Computed values

[HSE06 with PBEsol spin-orbit shift] niobium-doped WS2 with a dopant concentration of 10^20.7 cm⁻³, annealed at 425 °C after growth at 925 °C, an anion share of 0.8 and a hydrogen partial pressure of 10^−3.5 bar (remark: hydrogen from H2 or its compound with the anion, whichever gives it the lower chemical potential): acceptor ionisation energy = 0.177 eV
[HSE06 with PBEsol spin-orbit and vibrational shifts] sodium-doped Cu2O with a dopant concentration of 10^18 cm⁻³, annealed at 600 °C after growth at 910 °C, an anion share of 1 and a hydrogen partial pressure of 10^0 bar (remark: hydrogen from H2 or its compound with the anion, whichever gives it the lower chemical potential): acceptor ionisation energy = 0.145 eV
[VASP (PBEsol with hybrid band edges)] magnesium-doped GaN with a dopant concentration of 10^15 cm⁻³, grown at 910 °C and anion share 1: acceptor ionisation energy = 0.529 eV
[HSE (25% exact exchange in Si, 33% in Ge)] silicon containing 10^20.5 gallium atoms per cm³ and grown at 1200 °C: acceptor ionisation energy = 0.0513 eV
[HSE06 with charged-cell correction] 4H-SiC, doped with 10^18.35 cm⁻³ Al, grown at 1700 °C with anion share 1: acceptor ionisation energy = 0.213 eV
[VASP (PBEsol with hybrid band edges)] lithium-doped ZnO with a dopant concentration of 10^18 cm⁻³, annealed at 750 °C after growth at 1300 °C, an anion share of 0.9 and a hydrogen partial pressure of 10^0 bar (remark: hydrogen from H2 or its compound with the anion, whichever gives it the lower chemical potential): acceptor ionisation energy = 0.400 eV
[VASP (PBEsol with hybrid band edges)] CuGaSe2 co-doped with 10^19 cm⁻³ Mg and 10^18.8 cm⁻³ Cl and grown at 400 °C with an anion share of 0.4 and a Cu share of 0.1: acceptor ionisation energy = 0.0408 eV, decimal logarithm of the compensation charge density in cm⁻³ = 20.33, chemical-potential supersaturation = 0.652 eV